DFT results

With r2SCAN, we obtain for BaCu8Zn4 (I4/mmm) an ε_2^inter(0.5 eV) of 58, an ε_2^inter(0.75 eV) of 41, an ε_2^inter(1 eV) of 47, an ε_2^inter(1.25 eV) of 37, an ε_2^inter(1.5 eV) of 27 and an ε_2^inter(2 eV) of 12.
Calculations on D019 YMg3 with r2SCAN yield an ε_2^inter(0.5 eV) of 88, an ε_2^inter(0.75 eV) of 55, an ε_2^inter(1 eV) of 32, an ε_2^inter(1.25 eV) of 22, an ε_2^inter(1.5 eV) of 28 and an ε_2^inter(2 eV) of 17.
With r2SCAN, we obtain for SrPd2GaSb (P4/nmm) an ε_2^inter(3 eV) of 5.9 and an ε_2^inter(5 eV) of 6.3.
Calculations on NiGa (P6/mmm) with r2SCAN yield an ε_2^inter(0.5 eV) of 19, an ε_2^inter(0.75 eV) of 18, an ε_2^inter(1 eV) of 26, an ε_2^inter(1.25 eV) of 31, an ε_2^inter(1.5 eV) of 32 and an ε_2^inter(2 eV) of 18.
Calculations on TiV5Mn4 (P4/mmm) with r2SCAN yield an ε_2^inter(3 eV) of 25 and an ε_2^inter(5 eV) of 8.7.
With r2SCAN, we obtain for ScNiRhSn (F-43m) an ε_2^inter(3 eV) of 12 and an ε_2^inter(5 eV) of 12.
With r²SCAN+rVV10, we obtain for AgPd2Te6 (C2/m) an ε_2^inter(0.5 eV) of 91, an ε_2^inter(0.75 eV) of 51, an ε_2^inter(1 eV) of 32, an ε_2^inter(1.25 eV) of 23, an ε_2^inter(1.5 eV) of 21 and an ε_2^inter(2 eV) of 16.
With r2SCAN, we obtain for Ca4Ag3Si (R-3m) an ε_2^inter(3 eV) of 8.3 and an ε_2^inter(5 eV) of 4.7.
Calculations on Nb3GaCN (P-3m1) with r2SCAN yield an ε_2^inter(3 eV) of 14 and an ε_2^inter(5 eV) of 8.3.
With r2SCAN, we obtain for Ca2RhCu3 (R-3m) an ε_2^inter(0.5 eV) of 40, an ε_2^inter(0.75 eV) of 55, an ε_2^inter(1 eV) of 37, an ε_2^inter(1.25 eV) of 27, an ε_2^inter(1.5 eV) of 26 and an ε_2^inter(2 eV) of 21.
With r²SCAN+rVV10, we obtain for Ca2InBi6 (C2/m) an ε_2^inter(0.5 eV) of 105, an ε_2^inter(0.75 eV) of 55, an ε_2^inter(1 eV) of 41, an ε_2^inter(1.25 eV) of 39, an ε_2^inter(1.5 eV) of 36 and an ε_2^inter(2 eV) of 24.
Calculations on HfTaW14 (Cmmm) with r2SCAN yield an ε_2^inter(3 eV) of 20 and an ε_2^inter(5 eV) of 20.